According to PBEsol, RuMoCN (space group P3m1, no. 156) has a volume of 10 Å³/atom.

According to r2SCAN+rVV10, hexagonal LiZnSb (space group P63mc) (at 1.5 GPa) has a volume of 19 Å³/atom.